Computed values

BaCuAl3 (I4mm) by r²SCAN → density 4.255 g/cm³, mean distance to the nearest neighbour 2.756 Å, lattice constant a 4.406 Å, lattice constant c 11.33 Å, mean distance from the Al site to its first shell of neighbours 2.594 Å
CoNiGa2Ge2 (P-4m2) by r²SCAN → density 7.818 g/cm³, mean distance to the nearest neighbour 2.460 Å, mean distance from Co to its 12 nearest neighbours 2.584 Å, mean distance from Ni to its 12 nearest neighbours 2.584 Å
CaAs2N4 (Cc) by r²SCAN → density 4.246 g/cm³, mean distance to the nearest neighbour 1.869 Å, lattice constant a 7.778 Å, lattice constant b 11.75 Å, lattice constant c 5.706 Å, β of the conventional cell 132.4 °
WNi2Al3 (P4/mmm) by r²SCAN → density 8.212 g/cm³, mean distance to the nearest neighbour 2.518 Å, lattice constant a 2.758 Å, lattice constant c 10.16 Å, mean distance from the W site to its 12 nearest neighbours 2.804 Å
Cs2KRbAgAuP2 (P1) by r²SCAN → density 4.861 g/cm³, mean distance to the nearest neighbour 2.972 Å, lattice constant a 6.250 Å, lattice constant b 6.377 Å, lattice constant c 6.807 Å, mean distance from Au to its 2 nearest neighbours 2.409 Å
In4Br3Cl (Cm) by GGA-PBEsol → density 5.136 g/cm³, mean distance to the nearest neighbour 2.947 Å, lattice constant a 8.866 Å, lattice constant b 8.959 Å, lattice constant c 6.394 Å, β of the conventional cell 110.8 °
Ga5P2As3 (R3m) by r²SCAN → density 4.858 g/cm³, mean distance to the nearest neighbour 2.396 Å, lattice constant a 3.945 Å, lattice constant c 48.34 Å, mean distance from the Ga site to its 4 nearest neighbours 2.417 Å
Sc6Al2BO (Fm-3m) by r²SCAN → density 3.194 g/cm³, mean distance to the nearest neighbour 2.426 Å, lattice constant a 9.000 Å, mean distance from the B site to its 6 nearest neighbours 2.267 Å
Ca2CuNiGe2 (P-4m2) by r²SCAN → density 4.949 g/cm³, mean distance to the nearest neighbour 2.628 Å, lattice constant a 4.206 Å, lattice constant c 6.593 Å, mean distance from the Cu site to its 4 nearest neighbours 2.451 Å
TiW5Sb2 (P-4m2) by r²SCAN → density 15.13 g/cm³, mean distance to the nearest neighbour 2.614 Å, lattice constant a 5.127 Å, lattice constant c 5.056 Å, mean distance from the W site to its 14 nearest neighbours 2.965 Å
quicklime, +2% biaxial strain parallel to (110) by r²SCAN → density 3.253 g/cm³, mean distance to the nearest neighbour 2.416 Å, shortest distance from O to its first shell of neighbours 2.416 Å, longest distance from O to its first shell of neighbours 2.453 Å, strain normal to the (110) plane -1.048 % [measured: unstrained CaO (cubic, Fm-3m): density 3.34 g/cm³ (298 K)]
BeMg2O3 (Imm2) by r²SCAN → density 2.917 g/cm³, mean distance to the nearest neighbour 1.767 Å, lattice constant a 3.040 Å, lattice constant b 9.155 Å, lattice constant c 4.321 Å, mean distance from the Mg site to its 4 nearest neighbours 1.955 Å